| crystal | symmetry | case | functional | result | experiment |
|---|---|---|---|---|---|
| Rb4CuSi2O7 | P-1 | at 300 K | r2SCAN | lattice thermal conductivity κ_L 1.3 W/mK; anharmonic phonon line width in % of frequency (heat-capacity-weighted average) 4.1 | - |
| triclinic silver(II) disulfate | P-1 | temperature: 300 K | r2SCAN | lattice thermal conductivity κ_L 1.3 W/mK; lattice contribution to thermal conductivity in the isotopically pure limit 1.3 W/mK; κ_L at 100 nm grain size 1.2 W/mK; thermal diffusivity α (lattice only) 0.74 mm²/s; anharmonic phonon line width in % of frequency (heat-capacity-weighted average) 3.6 | - |
| trigonal manganese ferrocyanide | P-31m | temperature: 300 K | r2SCAN | κ_ph ∥ a 4.2 W/mK; lattice contribution to the b-axis thermal conductivity 4.2 W/mK; κ_lat (c axis) 4.4 W/mK | - |
| triclinic KZnB3O6 | P-1 | temperature: 300 K | r2SCAN | lattice thermal conductivity κ_L 2.7 W/mK; lattice contribution to thermal conductivity in the isotopically pure limit 2.8 W/mK; κ_L at 100 nm grain size 2.1 W/mK; thermal diffusivity α (lattice only) 1.4 mm²/s; anharmonic phonon line width in % of frequency (heat-capacity-weighted average) 2.4 | - |
| monoclinic Mn(SeO4)2 | C2/m | temperature: 300 K | r2SCAN+rVV10 | κ_ph ∥ a 1.1 W/mK; lattice contribution to the b-axis thermal conductivity 0.51 W/mK; κ_lat (c axis) 6.9 W/mK | - |
| SrSO4 | P6422 | at 600 K | r2SCAN | κ_lat (c axis) 2.5 W/mK | - |
| rhombohedral Mg3Si9B36C | R3m | temperature: 600 K | r2SCAN | lattice thermal conductivity κ_L 1.8 W/mK; lattice contribution to thermal conductivity in the isotopically pure limit 1.8 W/mK; κ_L at 100 nm grain size 1.7 W/mK; thermal diffusivity α (lattice only) 0.51 mm²/s; anharmonic phonon line width in % of frequency (heat-capacity-weighted average) 5.2 | - |
| CaNiP4O12 | C2/c | at 300 K | r2SCAN+U | lattice thermal conductivity κ_L 2.3 W/mK; lattice contribution to thermal conductivity in the isotopically pure limit 2.3 W/mK; κ_L at 100 nm grain size 1.8 W/mK; thermal diffusivity α (lattice only) 1.1 mm²/s; anharmonic phonon line width in % of frequency (heat-capacity-weighted average) 2.0 | - |
| monoclinic disodium cyanamide | C2/m | temperature: 300 K | r2SCAN | lattice thermal conductivity κ_L 6.7 W/mK; lattice contribution to thermal conductivity in the isotopically pure limit 6.8 W/mK; κ_L at 100 nm grain size 5.7 W/mK; thermal diffusivity α (lattice only) 2.8 mm²/s; anharmonic phonon line width in % of frequency (heat-capacity-weighted average) 2.1 | - |
| triclinic copper selenate | P-1 | temperature: 300 K | r2SCAN | κ_ph ∥ a 4.4 W/mK; lattice contribution to the b-axis thermal conductivity 5.1 W/mK; κ_lat (c axis) 2.2 W/mK | - |
| orthorhombic KBeP3O9 | P212121 | temperature: 300 K | r2SCAN | κ_ph ∥ a 1.6 W/mK; lattice contribution to the b-axis thermal conductivity 1.7 W/mK; κ_lat (c axis) 1.1 W/mK | - |
| monoclinic La2(CN2)3 | C2/m | temperature: 300 K | r2SCAN | lattice thermal conductivity κ_L 6.0 W/mK; lattice contribution to thermal conductivity in the isotopically pure limit 6.0 W/mK; κ_L at 100 nm grain size 4.3 W/mK; thermal diffusivity α (lattice only) 3.2 mm²/s; anharmonic phonon line width in % of frequency (heat-capacity-weighted average) 1.8 | - |
| baryte (barium sulfate) | - | temperature: 300 K | r2SCAN | lattice thermal conductivity κ_L 1.1 W/mK; lattice contribution to thermal conductivity in the isotopically pure limit 1.1 W/mK; κ_L at 100 nm grain size 0.96 W/mK; thermal diffusivity α (lattice only) 0.55 mm²/s; anharmonic phonon line width in % of frequency (heat-capacity-weighted average) 4.1 | thermal conductivity = 1.33 W/(m K) (barite, polycrystal, 298 K) |
| moganite-type aluminum phosphate | P2/c | temperature: 300 K | r2SCAN | κ_ph ∥ a 6.5 W/mK; lattice contribution to the b-axis thermal conductivity 3.0 W/mK; κ_lat (c axis) 5.3 W/mK | - |
| monoclinic K2Zn2Si8O19 | C2 | temperature: 300 K | r2SCAN | lattice thermal conductivity κ_L 1.6 W/mK; lattice contribution to thermal conductivity in the isotopically pure limit 1.6 W/mK; κ_L at 100 nm grain size 1.5 W/mK; thermal diffusivity α (lattice only) 0.78 mm²/s; anharmonic phonon line width in % of frequency (heat-capacity-weighted average) 2.9 | - |
| Cs2UO2Cl4 | C2/m | at 300 K | r2SCAN+rVV10 | κ_ph ∥ a 0.56 W/mK; lattice contribution to the b-axis thermal conductivity 0.60 W/mK; κ_lat (c axis) 0.55 W/mK | - |
| Ba2YBiO6 | R-3 | at 300 K | r2SCAN | lattice thermal conductivity κ_L 1.4 W/mK; lattice contribution to thermal conductivity in the isotopically pure limit 1.4 W/mK; κ_L at 100 nm grain size 1.4 W/mK; thermal diffusivity α (lattice only) 0.64 mm²/s; anharmonic phonon line width in % of frequency (heat-capacity-weighted average) 4.3 | - |
| RbCr3O8 | C2/m | at 300 K | r2SCAN+U | κ_ph ∥ a 1.7 W/mK; lattice contribution to the b-axis thermal conductivity 2.5 W/mK; κ_lat (c axis) 0.77 W/mK | - |
| hexagonal BaPdO3 | P63cm | temperature: 300 K | r2SCAN | κ_ph ∥ a 2.3 W/mK; lattice contribution to the b-axis thermal conductivity 2.3 W/mK; κ_lat (c axis) 28 W/mK | - |
| rhombohedral SrMg3(CO3)4 | R32 | temperature: 600 K | r2SCAN | κ_ph ∥ a 2.3 W/mK; lattice contribution to the b-axis thermal conductivity 2.3 W/mK; κ_lat (c axis) 2.0 W/mK | - |
| rhombohedral CaNi3(CO3)4 | R32 | temperature: 300 K | r2SCAN+U | κ_lat (c axis) 3.8 W/mK | - |
| Li2CN2 | I4/mmm | at 300 K | r2SCAN | κ_ph ∥ a 26 W/mK; lattice contribution to the b-axis thermal conductivity 26 W/mK; κ_lat (c axis) 17 W/mK | - |
| monoclinic palladium(II) disulfate | P21/c | temperature: 300 K | r2SCAN | κ_ph ∥ a 3.0 W/mK; lattice contribution to the b-axis thermal conductivity 1.9 W/mK; κ_lat (c axis) 2.2 W/mK | - |
| monoclinic barium disilicate | - | temperature: 300 K | r2SCAN | lattice thermal conductivity κ_L 1.4 W/mK; lattice contribution to thermal conductivity in the isotopically pure limit 1.4 W/mK; κ_L at 100 nm grain size 1.3 W/mK; thermal diffusivity α (lattice only) 0.79 mm²/s; anharmonic phonon line width in % of frequency (heat-capacity-weighted average) 3.6 | - |